## fluorinated wurtzite ZnO(10-10), with 11.9 F per nm², intact adsorbed EtOH, coverage 0.75 per nm²
r2SCAN on r2SCAN+rVV10 geometries results
remark: the surface is metastable, as it has a lower form
adsorbate-induced vacuum level shift relative to the adsorbate-free surface: -0.51 eV

## hydroxylated (111) surface of bixbyite-type Y2O3 with a bridging OH coverage of 3.1 nm⁻², adsorbed product of the step O-H* + Ti(NMe2)4 → O-Ti(NMe2)3* + HNMe2, coverage 0.52 per nm²
r2SCAN on r2SCAN+rVV10 geometries results
remark: the product may have lower forms
adsorbate-induced vacuum level shift relative to the adsorbate-free surface: -0.08 eV

## clean monoclinic ZrO2(-111) surface, reacted SOCl2 (split into ClOS (on O and Zr) and Cl (on Zr)), coverage 0.75 per nm²
r2SCAN on r2SCAN+rVV10 geometries results
remark: other products may be lower
adsorbate-induced vacuum level shift relative to the adsorbate-free surface: 0.25 eV

## α-quartz SiO2(0001) with a geminal silanol density of 9.7 nm⁻², intact adsorbed TiF4, coverage 0.70 per nm²
r2SCAN on r2SCAN+rVV10 geometries results
adsorbate-induced vacuum level shift relative to the adsorbate-free surface: 0.59 eV